Calculated properties

B3LYP-D4/C-PCM predicts that the Si-Si cleavage reaction between F⁻(aq) and the SiH(OH)2-SiH3 cluster model of silicon (1 M etchant, 3 more waters treated explicitly, associative channel) (remark: this method missed its lab check) has a Gibbs energy rise at 25 °C (between the two points that set ωB97M-V's barrier) of 65.6 kJ/mol.

HSE06 on r²SCAN geometries gives an O atom (bonded to 1 In, 1 Ga and 2 Zn; 3.92 Å from the defect) at interstitial H (charge -1; as H on metal; nearest metals In at 1.9 Å, Ga at 2.0 Å, Ga at 2.1 Å, Ga at 2.8 Å and Zn at 3.4 Å) in amorphous InGaZnO_x (In/Ga/Zn molar ratio 4/2/3) (remark: such values missed their lab check; a learned potential made the glass; usually not the lowest form at this charge) a quadrupole coupling C_Q of ¹⁷O of -2.03 MHz.

HSE06 on r²SCAN geometries predicts that a Zn atom (bonded to 3 O; to 4 O without the defect; 1.80 Å from the defect) at an O vacancy (charge +2; the missing O was bonded to 1 In, 1 Ga and 1 Zn; nearest metals Ga at 1.8 Å, Zn at 1.8 Å, In at 2.2 Å, Zn at 2.8 Å and Zn at 3.3 Å) in amorphous InGaZnO4 of low density (5.53 g/cm³) (remark: such values missed their lab check; a learned potential made the glass) has a quadrupole coupling C_Q of ⁶⁷Zn of 56.0 MHz.

PBEsol ΔSCF on r²SCAN+rVV10 geometries predicts that a C atom (bonded to H, 2 C and Ru, and to 3 Ru of the surface) of intact adsorbed Ru(EtCp)2 on bare Ru(0001) surface (adsorbed at an areal density of 0.99/nm²) (remark: its lab check passed, but had no case like this; at best metastable, as a reacted form is lower) has a core-level C 1s binding energy (from the Fermi level, calibrated to one measured line) of 285.70 eV.

transition-state theory on optB88-vdW//r²SCAN+rVV10 gives the reaction Hf(OtBu)4 → Hf(OtBu)3* + OtBu* (Hf(OtBu)4 = tetrakis(tert-butoxo)hafnium) on hydroxylated monoclinic ZrO2(-111), with 4.5 bridging OH per nm² (1.33 nm² cell, gas at 10 Pa) (remark: r2SCAN+rVV10 missed its lab check on sticking probabilities; a lower path may exist; crowded by its periodic images; includes a rearrangement of the surface; the saddle may be that of another motion; with estimated vibrations) a log10 of the rate constant of the reaction from the adsorbed state in s⁻¹ (250 °C) of 3.6.

PBEsol + Boltzmann transport with a constant mean free path gives AsCdPt5 (space group P4/mmm) (r2SCAN-optimized geometry) (remark: not checked against measurements) a transverse orbital magnetoresistance Δρ/ρ (averaged over three axes, with field times mean free path at 100 T nm) of 1.9 %, a transverse orbital magnetoresistance Δρ/ρ (averaged over three axes, with field times mean free path at 1000 T nm) of 38 %, a longitudinal orbital magnetoresistance Δρ/ρ (averaged over three axes, with field times mean free path at 100 T nm) of 0.73 % and a longitudinal orbital magnetoresistance Δρ/ρ (averaged over three axes, with field times mean free path at 1000 T nm) of 15 %.

PBEsol on r²SCAN geometries gives vacancy-mediated Li diffusion in Si3Ti5 (space group P63/mcm) (substitutional on the Ti site, paired with V_Ti) (remark: not checked against measurements; activation energies built on it missed their lab check) a migration barrier (along [001]) of 2.51 eV, a upper bound on the migration barrier (in all three dimensions) of 2.75 eV and a top of the highest hop in which the guest moves (above the lowest guest-vacancy pair) of 1.60 eV.

r²SCAN ΔSCF on r²SCAN+rVV10 geometries predicts that a surface O atom (bonded to Si, and to Hf of the adsorbate; 0.5 Å below the adsorbate-free surface's top heavy atom; one of 2 alike) beside the adsorbed product of the step O-H* + O-HfCl3* → (O)2HfCl2* + HCl (earlier: HfCl4 binds at O-H and loses Cl as HCl) on amorphous SiO2 with 4.1 OH per nm² (coverage 0.69 per nm²) (remark: its lab check passed, but had no case like this; one small patch, and a learned potential made the glass; the surface is metastable, as it has a lower form; the product may have lower forms) has a core-level O 1s binding energy (from the vacuum level of the adsorbate-free surface, calibrated to one measured line) of 537.59 eV, a core-level O 1s binding-energy shift (relative to the substrate's own line) of -0.62 eV, an initial-state part of the O 1s shift (relative to the substrate's own line) of -0.16 eV and a final-state (screening) part of the O 1s shift (relative to the substrate's own line) of -0.46 eV.

CCSD(T)//ωB97X-D3(BJ) gives the gas-phase dissociative ionization e⁻ + InMe3(PH3) → InMe3⁺ + PH3 + 2 e⁻ (remark: not checked against measurements) a thermochemical threshold energy at 0 K of 8.39 eV.

transition-state theory on r²SCAN-D4//PBE0-D3(BJ) gives the gas-phase reaction TaI5 + H2 → TaHI4 + HI (remark: not checked against measurements; the saddle lies below the separated products) a log10 of the rate per molecule in s⁻¹ under 100 Pa of the co-reactant (200 °C) of -5.5, a log10 of the rate per molecule in s⁻¹ under 100 Pa of the co-reactant (300 °C) of -3.9 and a log10 of the rate per molecule in s⁻¹ under 100 Pa of the co-reactant (400 °C) of -2.8.

rev-vdW-DF2 gives an ordered monolayer of the alkene C12H7F17 (Si-H* + R-CH=CH2 → Si-CH2CH2R*, R = 1H,1H,2H,2H-perfluorodecyl) on H-passivated Si(100)-2×1 surface with H–Si–Si–H dimers (remark: not checked against measurements; a small difference, which magnifies errors) a reaction energy per added molecule (on going from 2.26 to 3.38 per nm², negative if favourable) of -2.2 eV.

scalar-relativistic r²SCAN gives the isolated neutral Al–Sc diatomic system (lowest-lying state found, unrestricted orbitals) a net number of unpaired spins (1.8 Å apart) of 2, a net number of unpaired spins (2 Å apart) of 2 and a net number of unpaired spins (2.2 Å apart) of 4.

B2GP-PLYP-D3(BJ)//ωB97X-D3(BJ) predicts that electron-impact ion-pair formation from gas-phase TiCl2I giving TiClI⁺ and Cl⁻ (remark: not checked against measurements) has a thermochemical threshold energy at 0 K of 8.84 eV.

optB88-vdW//rev-vdW-DF2 predicts that AlCl on Al-terminated theta-CuAl2(001) (slab cell with a surface area of 1.46 nm²) (remark: not checked against measurements) has a mean adsorption energy per adsorbate (negative if bound) (0.7 per nm²) of -1.64 eV, a mean adsorption energy per adsorbate (negative if bound) (2.7 per nm²) of -1.86 eV, a mean adsorption energy per adsorbate (negative if bound) (4.1 per nm²) of -1.84 eV, a mean adsorption energy per adsorbate (negative if bound) (8.2 per nm²) of -1.87 eV, a mean adsorption energy per adsorbate (negative if bound) (8.9 per nm²) of -1.76 eV and a mean adsorption energy per adsorbate (negative if bound) (9.6 per nm²) of -1.69 eV.

ωB97M(2) with measured sublimation enthalpies predicts that the net reaction MoBr4(gas) + 2 CH3OH(gas) → Mo(solid) + 2 HCHO(gas) + 4 HBr(gas) (remark: the same calculation in ωB97M-V missed its lab check) has a reaction enthalpy at 298 K of 2.11 eV.

r2SCAN meta-GGA predicts that interstitial hydrogen in amorphous gallium zinc oxide (Ga:Zn = 1:1) (defect charge -1, H bridging Zn and Ga at 1.64 and 1.77 Å respectively, H to nearest O 2.46 Å) (remark: a learned potential made the glass; this method's wavenumbers just missed their lab check) has a highest harmonic wavenumber of H of 1552 cm-1 and a Bader charge of H of -0.45 e.

r²SCAN+rVV10 gives H2O adsorbed on a full inhibitor layer of benzotriazole (bound by benzotriazole → C6H4N3* + ½ H2; 4.7 per nm²) on pristine Cu(111) (in-plane cell area 1.48 nm²) (remark: this method missed its lab check on layers' densities and losses; includes a rearrangement of the surface) a molecular adsorption energy (negative if bound) of -0.53 eV.

r²SCAN+rVV10//rev-vdW-DF2 predicts that NH overlayer on Ni(111) (slab cell with a surface area of 0.85 nm²) (remark: not checked against measurements; the surface itself rearranges; at best metastable in rev-vdW-DF2; its magnetic state may differ from rev-vdW-DF2's) has a mean formation energy per adsorbate (15.3 per nm², against NH3(g) and H2(g)) of 0.78 eV.

r²SCAN-D4/SMD//B3LYP-D4 predicts that the aqueous cleavage of the Sn-O bond of Sn(OH)3-OIn(OH)2(H2O) (a cluster model of an oxide of In, Ga, Zn or Sn, such as IGZO or ITO) by H3PO4 (3 additional explicit water molecules, 1 M etchant, pathway in which the metal first binds the incoming group) (remark: this method missed its lab check; the metal has fewer neighbors than in many solids, so may react far more easily than its film; the metal may hold too few waters; ωB97M-V's barriers on metals are below measured ones; forms with a further bridge, which can be much lower, were left out) has a Gibbs energy barrier at 25 °C (largest rise from the reactants or any minimum reached first) of 68.2 kJ/mol and a log10 of the Eyring rate per bond in s⁻¹ (25 °C, 1 mol/L of etchant) of 0.8.

r²SCAN molecular dynamics predicts that a primary knock-on carbon atom in CSi (space group F-43m) (184-atom simulation box at 0 K, 4 bonded Si neighbours, impulse along [0.17 -1 0.01] at 48° to the direction towards one of them, C atom 4.3 Å forward along the recoil axis and 0.7 Å off it) has a farthest excursion of the struck atom (after a recoil of 11.9 eV) of 1.37 Å, a farthest excursion of the struck atom (after a recoil of 14.3 eV) of 1.94 Å, a farthest excursion of the struck atom (after a recoil of 17.2 eV) of 2.29 Å, a farthest excursion of the struck atom (after a recoil of 18.8 eV) of 2.45 Å and a farthest excursion of the struck atom (after a recoil of 20.6 eV) of 3.80 Å.

RPBE ΔSCF on r²SCAN+rVV10 geometries gives a Si atom (in Cl2HSi; bonded to H and 2 Cl, and to Si of the surface) of reacted SiHCl3 (split into Cl2HSi (on Si and Ti) and Cl (on Ti)) on bare, unpassivated (001) surface of the C54 polymorph of TiSi2 (adsorbed at an areal density of 0.64/nm²) (remark: not checked against measurements; the thin slab distorts; the surface is metastable, as it has a lower form; other products may be lower) a core-level Si 2p3/2 binding-energy shift (relative to Si bonded to H and 3 Cl in gaseous SiHCl3, after adding the adsorbate-free surface's work function) of -4.08 eV.

PBEsol ΔSCF on r²SCAN+rVV10 geometries gives a C atom (in C2H6Al; bonded to 3 H and Al, and to Hf of the surface) of reacted AlMe3 (split into C2H6Al (on Hf and O) and CH3 (on Hf)) on bare monoclinic HfO2(001) (coverage 0.95 per nm²) (remark: its lab check passed, but had no case like this; the surface is metastable, as it has a lower form; other products may be lower) a core-level C 1s binding energy (from the vacuum level of the adsorbate-free surface, calibrated to one measured line) of 289.19 eV.

B3LYP-D4/C-PCM gives the second intermediate in the aqueous cleavage of the Ge-H bond of Ge(GeH3)F2-H (a cluster model of germanium) by F⁻ (3 further explicit waters, etchant at 1 mol/L, associative path; at this point: adduct) a Ge-H distance (bond to the leaving group) of 1.569 Å, a Ge-O distance (new bond) of 2.255 Å and an angle between the new bond and the bond to the leaving group of 85 degrees.

HSE06 hybrid DFT gives CaCdPd (space group Pnma) (crystal structure from r2SCAN, cell edges b, a, c in order of increasing length) a mean Fermi velocity of 8.40 ×10⁵ m/s.

PBE0-D3(BJ)//ωB97X-D3(BJ) predicts that electron-impact ion-pair formation from gas-phase AlHF giving AlF⁺ and H⁻ (remark: not checked against measurements) has a thermochemical threshold energy at 0 K of 10.44 eV.

HSE06 on r²SCAN geometries gives an O atom (bonded to 1 In and 2 Ga; 2.89 Å from the defect) at an O vacancy (charge +2; the missing O was bonded to 1 In and 2 Ga; nearest metals Ga at 2.1 Å, In at 2.4 Å, Ga at 2.6 Å, In at 3.3 Å and In at 3.3 Å) in amorphous In-Ga oxide (In:Ga = 2:1) (remark: such values missed their lab check; a learned potential made the glass; the sign means little, as η is near 1) a quadrupole coupling C_Q of ¹⁷O of 4.68 MHz.

PBE0-D3(BJ)/SMD//B3LYP-D4 gives the aqueous cleavage of the Ta-O bond of TaO(OH)2-OTaO(OH)2 (a cluster model of Ta2O5) by Cl⁻ (3 further explicit waters, etchant at 1 mol/L, a path on which the metal first binds the new group) (remark: this method missed its lab check; the change with temperature is unreliable; the metal has fewer neighbors than in many solids, so may react far more easily than its film; the metal may hold too few waters; ωB97M-V's barriers on metals are below measured ones; forms with a further bridge, which can be much lower, were left out) a log10 of the Eyring rate per bond in s⁻¹ (80 °C, 1 mol/L of etchant) of 4.4.

PBEsol on HSE06 geometries predicts that an O vacancy defect in hafnon (HfO4Si) (charge +1, spin 1/2, about Cs symmetry, nucleus: O with 1 Si at 1.66 Å and 2 Hf at 2.14 to 2.26 Å, 3.88 Å from the atom with the most spin) (remark: this charge is never the stable one) has an isotropic ¹⁷O hyperfine coupling a of -7.24 MHz, an axial ¹⁷O hyperfine coupling b (A∥ = a + 2b) of -1.50 MHz and a net spin on the atom (in its Voronoi cell) of 0.032 electrons.

r²SCAN with HSE06 band edges + a polaron self-interaction correction gives a substitutional Y impurity at the Ti site in cubic O3SrTi (space group Pm-3m) (under the most favourable growth conditions for the dopant, Δμ_Y = -8.04 eV and Δμ_Ti = -8.87 eV relative to the elemental phases) (remark: not checked against measurements) a formation energy with Fermi level at valence band top (charge 0) of 2.52 eV.

r²SCAN+rVV10//rev-vdW-DF2 gives the reaction CHNH2* → CHNH* + H* on Co/Si-terminated CoSi(100) (remark: not checked against measurements; the slab's lower magnetic state isn't used) a reaction energy (each species adsorbed separately) of 0.31 eV.

rev-vdW-DF2 gives the band of the Si-O stretch of O bonded to two Al and Si (one mode per cell) at the reacting site after the step O-H* + SiCl4 → O-SiCl3* + HCl on hydroxylated alpha-Al2O3 (0001) carrying 15.3 × 10¹⁴ bridging OH/cm² (1.4 nm² per periodic cell) (remark: such values missed their lab check in r2SCAN+rVV10; the product may have lower forms) a harmonic wavenumber of 991 cm-1.

r²SCAN+rVV10//rev-vdW-DF2 predicts that the reaction Ir(MeCp)(chd)* + O* → Ir(cyclo[CH2CHCHCHCHCH])(MeCp)* + OH* on Ir(111) (chd: 1,3-cyclohexadiene) (remark: this method puts whole depositions too far uphill) has a reaction energy (each species adsorbed separately) of -2.87 eV.